DFT results

r2SCAN+rVV10 run on Au2GeSiP2 (P1) finished: density = 8.03 g/cm³, energy above competing phases = -17 meV/atom, cohesive energy = 4.14 eV/atom
r2SCAN run on TaCo4Ge4 (P21) finished: largest atomic moment = 1.18 μB, magnetisation = 0.00 T, size of the spin polarisation at Fermi level = 46 %, lead of parallel spins over the best other order = -31 meV per magnetic atom